DFT results

Compound	Space group	Case	Theory	Remark	Result
CuSnBi	I4mm	-	r2SCAN+rVV10	doubtful	mean Fermi velocity 8.838 10⁵ m/s
Ni3Ga	I4/mmm	-1.5% uniaxial strain along [110]	SOGGA11	-	mean Fermi velocity 1.634 10⁵ m/s; energy relative to the unstrained cell 1.487 meV/atom; uniaxial stress, positive in tension -1.875 GPa